At the r2SCAN meta-GGA level, LiO2Rb (space group Pnma) shows a shear modulus of 21 GPa and a Young's modulus of 55 GPa.